Relaxed structures from a DFT study of SiH3Cl adsorbed on Si-terminated C54-TiSi2(111) precovered with 4.4 CH3CH(CH3)O per nm²

They can include metastable forms and reference structures, such as a clean host or a free molecule. Learned potentials proposed many of the starting structures, and made any amorphous part.

A slab (C18ClH45O6Si49Ti24), relaxed in rev-vdW-DF2 with the first 30 atoms held:
143
Lattice="11.8869 0 0 -3.2621 11.4608 0 0 0 27.5" pbc="T T F"
Si 0.07 2.651 6
Si 6.014 2.651 6
Si 2.945 6.471 6
Si 8.889 6.471 6
Si -0.123 10.292 6
Si 5.82 10.292 6
Si 3.042 1.896 6.934
Si 8.986 1.896 6.934
Si -0.026 5.716 6.934
Si 5.917 5.716 6.934
Si 2.849 9.536 6.934
Si 8.792 9.536 6.934
Ti 5.072 0.384 7.256
Ti 11.016 0.384 7.256
Ti 2.004 4.204 7.256
Ti 7.947 4.204 7.256
Ti -1.065 8.024 7.256
Ti 4.879 8.024 7.256
Ti -0.968 3.448 8.19
Ti 4.975 3.448 8.19
Ti 1.907 7.269 8.19
Ti 7.85 7.269 8.19
Ti -1.162 11.089 8.19
Ti 4.782 11.089 8.19
Si 1.062 1.936 8.512
Si 7.005 1.936 8.512
Si 3.937 5.757 8.512
Si 9.88 5.757 8.512
Si 0.868 9.577 8.512
Si 6.812 9.577 8.512
Si 3.975 1.203 9.448
Si 0.905 5.006 9.439
Si 3.808 8.853 9.439
Si 9.944 1.21 9.458
Si 6.855 5.022 9.452
Si -2.127 8.857 9.452
Si 8.873 3.449 9.708
Si 2.922 3.458 9.703
Si -0.141 7.276 9.71
Si 5.783 7.278 9.738
Si 2.721 11.098 9.737
Si 8.681 11.091 9.748
Si 2.845 6.508 10.549
Si 8.782 6.502 10.537
Si -0.072 2.69 10.572
Si 5.87 2.672 10.555
Si 5.738 10.412 10.577
Si -0.205 10.366 10.665
Ti 1.948 1.211 11.099
Ti 7.908 1.227 11.134
Ti -1.075 4.986 11.11
Ti 4.859 4.962 11.116
Ti 1.834 8.808 11.105
Ti 7.753 8.811 11.102
Ti 1.884 4.201 11.879
Ti 7.825 4.195 11.867
Ti -1.191 8.048 11.883
Ti 4.948 0.364 11.999
Ti 10.961 0.438 11.975
Ti 4.796 8.033 12.023
Si 6.762 6.482 12.132
Si 3.916 2.694 12.192
Si 9.876 2.728 12.226
Si 0.807 6.526 12.16
Si -2.141 10.354 12.195
Si 3.796 10.383 12.182
Si 3.077 6.284 12.905
Si 9.083 6.339 12.901
Si 6.173 9.946 12.902
Si 0.293 2.587 13.14
Si 6.2 2.557 13.086
Si 0.438 9.477 13.275
O 0.819 11.088 13.789
O 6.935 11.094 13.907
O 4.017 7.275 13.98
H 1.561 0.173 14.721
H 3.692 1.401 14.716
H 6.653 7.286 14.684
H 7.718 0.47 14.79
O 0.263 2.521 14.83
O 6.248 2.582 14.773
C 3.698 0.345 15.033
H 8.825 3.386 14.976
H 6.647 4.608 14.977
H 4.768 5.633 15.008
H 10.038 1.266 15.133
H 2.741 3.631 15.052
Cl 0.882 8.425 15.125
C 9.826 0.19 15.223
H 0.425 4.561 15.207
C 4.612 6.709 15.208
C 5.938 7.37 15.516
H 4.848 10.341 15.508
C -0.947 11.39 15.482
C 5.098 11.415 15.516
C 6.754 3.676 15.567
H 5.75 0.375 15.707
C 0.663 3.6 15.706
H -1.445 6.173 15.694
H 5.787 8.437 15.741
H -0.99 10.317 15.713
C 8.224 3.488 15.894
C 2.158 3.541 15.983
H 8.529 11.242 16.023
C 4.755 0.146 16.103
H 2.644 6.47 16.103
H -2.278 8.447 16.077
C 3.624 6.9 16.345
H 7.341 9.944 16.309
C 7.482 11.034 16.26
H 2.058 0.481 16.398
H 6.395 6.893 16.396
H 8.121 0.344 16.517
H 2.421 2.592 16.473
H 8.369 2.59 16.514
H 8.586 4.364 16.453
H 3.482 7.971 16.548
H 1.472 10.586 16.504
H 4.843 3.872 16.585
H 2.447 4.362 16.655
Si -1.842 7.173 16.721
H 10.667 3.524 16.782
C 5.908 3.764 16.829
H 4.554 0.855 16.922
C -0.144 3.482 16.99
H 10.519 0 17.251
H 4.01 6.414 17.255
H 6.033 2.849 17.43
H 6.225 4.623 17.44
H 0.082 2.527 17.491
O 8.773 6.467 17.53
H 0.11 4.304 17.678
H -0.71 7.452 17.661
H 7.532 8.712 18.365
H 7.31 6.295 18.92
C 8.317 6.748 18.864
C 8.187 8.246 19.114
H 9.172 8.74 19.073
H 9.295 4.982 19.65
C 9.217 6.055 19.88
H -1.658 6.488 19.865
H 7.76 8.431 20.111
H 8.811 6.166 20.896

A slab (C18ClH45O6Si49Ti24), relaxed in rev-vdW-DF2 with the first 30 atoms held:
143
Lattice="11.8869 0 0 -3.2621 11.4608 0 0 0 25" pbc="T T F"
Si 0.07 2.651 6
Si 6.014 2.651 6
Si 2.945 6.471 6
Si 8.889 6.471 6
Si -0.123 10.292 6
Si 5.82 10.292 6
Si 3.042 1.896 6.934
Si 8.986 1.896 6.934
Si -0.026 5.716 6.934
Si 5.917 5.716 6.934
Si 2.849 9.536 6.934
Si 8.792 9.536 6.934
Ti 5.072 0.384 7.256
Ti 11.016 0.384 7.256
Ti 2.004 4.204 7.256
Ti 7.947 4.204 7.256
Ti -1.065 8.024 7.256
Ti 4.879 8.024 7.256
Ti -0.968 3.448 8.19
Ti 4.975 3.448 8.19
Ti 1.907 7.269 8.19
Ti 7.85 7.269 8.19
Ti -1.162 11.089 8.19
Ti 4.782 11.089 8.19
Si 1.062 1.936 8.512
Si 7.005 1.936 8.512
Si 3.937 5.757 8.512
Si 9.88 5.757 8.512
Si 0.868 9.577 8.512
Si 6.812 9.577 8.512
Si 9.937 1.203 9.443
Si 6.854 5.026 9.443
Si -2.113 8.856 9.444
Si 3.819 8.86 9.447
Si 3.975 1.183 9.453
Si 0.915 5.015 9.457
Si 2.933 3.444 9.711
Si 8.857 3.453 9.711
Si -0.141 7.271 9.7
Si 5.793 7.281 9.696
Si 2.711 11.09 9.736
Si 8.674 11.085 9.742
Si -0.061 2.702 10.535
Si 2.814 6.502 10.542
Si 8.76 6.468 10.508
Si 5.875 2.721 10.563
Si 5.755 10.346 10.699
Si -0.217 10.366 10.709
Ti 7.9 1.189 11.043
Ti 1.955 1.227 11.131
Ti -1.082 4.975 11.125
Ti 4.845 5.005 11.074
Ti 1.805 8.79 11.081
Ti 7.77 8.769 11.071
Ti 1.915 4.225 11.874
Ti 7.836 4.23 11.942
Ti -1.132 8.077 11.866
Ti 4.793 8.059 11.878
Ti 4.931 0.326 12.005
Ti 10.901 0.366 11.964
Si 9.88 2.686 12.142
Si 3.969 2.75 12.235
Si 0.789 6.506 12.218
Si 6.727 6.517 12.173
Si 3.756 10.334 12.173
Si -2.179 10.366 12.211
Si 9.073 6.485 12.837
Si 6.369 2.256 12.871
Si 3.14 6.403 12.907
Si 0.285 2.564 13.036
Si 0.005 9.453 13.599
Si 5.931 9.46 13.589
O 6.742 10.967 13.74
O 0.761 10.986 13.817
O 7.145 3.443 13.891
H 10.582 1.223 14.647
H 10.328 4.586 14.552
H 4.362 1.306 14.726
O 0.346 2.572 14.731
H 5.472 4.337 14.697
H 7.148 6.121 14.884
C 10.183 0.269 15.008
H 8.161 1.021 14.988
C 6.478 4.045 15.05
C 4.073 0.306 15.087
H 1.966 0.828 15.071
H -0.449 6.955 15.124
H 9.301 8.299 15.167
O 0.042 8.971 15.191
O 5.986 9.086 15.202
H 3.306 8.587 15.308
H 8.816 10.752 15.258
H 0.756 4.493 15.368
H 5.327 7.142 15.404
C 10.538 4.141 15.536
C 7.246 5.25 15.543
H 2.85 11.158 15.452
C 0.086 3.655 15.637
H 8.308 4.999 15.635
C 8.863 0.55 15.691
H 9.836 3.308 15.694
H 3.231 3.503 15.743
C 2.723 0.425 15.756
H 5.984 2.061 15.774
C -0.559 7.818 15.811
C 7.977 11.087 15.883
C 5.317 8.085 15.978
C 1.89 11.2 15.985
C 6.397 3.002 16.148
C -2.033 8.069 16.089
H 5.149 11.108 16.115
H 4.527 5.519 16.229
C 3.877 8.486 16.243
H -0.875 10.929 16.171
H 10.355 4.902 16.311
H 1.618 10.192 16.314
H 7.587 10.232 16.443
H 9.049 1.258 16.515
H 6.876 5.519 16.541
H 2.123 5.563 16.511
H 9.403 7.172 16.544
H 11.63 0.378 16.583
H 2.829 1.139 16.589
H 7.399 2.802 16.554
Si 3.337 4.724 16.582
H -2.15 8.906 16.794
H 3.843 9.438 16.792
H 5.269 0.377 16.874
H 1.274 7.452 16.91
H 3.388 7.727 16.87
H 5.768 3.354 16.979
H 1.365 2.702 17.128
C 0.378 3.174 17.052
C 0.202 7.565 17.104
H 7.151 7.728 17.094
C 6.09 7.936 17.282
H -0.375 2.433 17.361
H -0.163 6.651 17.598
H 0.334 4.014 17.762
H 0.06 8.41 17.797
H 5.67 7.12 17.891
H 6.018 8.866 17.867
Cl 3.591 4.163 18.578
